{"formula": "Ru5GeSi4", "sg": "P4/mmm", "case": "(110) surface, 6.2 Å film", "xc": "r2SCAN", "surface energy σ [J m⁻²]": 1.70}
{"formula": "KTlSe2", "sg": "I4/mcm", "case": "(101) surface, 13.2 Å film", "xc": "r2SCAN", "conduction band minimum below the vacuum level [eV]": 3.65}
{"formula": "SrNiAgGe", "sg": "P4/nmm", "xc": "PET-OMat-S (machine-learned potential)", "modulus of rigidity (Hill average) [GPa]": 18.74, "Hill-averaged Young's modulus [GPa]": 49.55, "elastic stiffness c11 [GPa]": 80.38, "elastic stiffness c12 [GPa]": 24.97, "elastic stiffness c13 [GPa]": 36.72, "elastic stiffness c33 [GPa]": 61.57}
{"formula": "BaZn5", "sg": "Cmcm", "xc": "r2SCAN+D3(BJ)-ATM", "density of states within about 0.4 eV of the Fermi energy [states/eV per atom]": 0.373}
{"formula": "Ta6Mo", "case": "(10-11) film, about 8 Å thick ({653} on the underlying cubic axes)", "xc": "PBEsol", "a-axis length [Å]": 7.080, "lattice parameter b [Å]": 7.080, "average nearest-neighbor distance ⟨dNN⟩ [Å]": 2.691, "out-of-plane distance between the outermost atoms [Å]": 7.300}
{"formula": "Mg8S6TeSe", "sg": "I-42m", "xc": "WC", "electron band mass [m0]": 0.26}
{"formula": "K2NiF4-type Ca2SiO4", "xc": "HSE06", "computed VBM–CBM gap [eV]": 6.15}
{"formula": "Sc4Ni2GaGe4 (110) surface", "sg": "C2/m", "case": "d_slab = 3.8 Å", "xc": "HSE06", "density of states within about 0.2 eV of the Fermi energy [states/eV per atom]": 0.523}
{"formula": "Pb2CGe", "sg": "R3m", "xc": "PBEsol", "formation energy [eV per atom]": 1.03}
{"formula": "LaOBr", "case": "film, in (101) orientation,, approximately 14 Å thick", "xc": "HSE06", "computed VBM–CBM gap [eV]": 4.08}
{"formula": "IrPtGe", "sg": "F-43m", "case": "neutral Pt interstitial, simulation box of 24 atoms", "xc": "vdW-DF3-opt1", "density of states within about 0.4 eV of the Fermi energy [states/eV per atom]": 0.347}
{"formula": "Y2CoAg (110) surface", "sg": "P4/mmm", "case": "d_slab = 4.7 Å", "xc": "PBEsol", "total magnetic moment per atom [μB/atom]": 0.11}